[r²SCAN] Cr3C [Pnma], (010) surface, 6.6 Å film (remark: doubtful): vacuum work function = 4.16 eV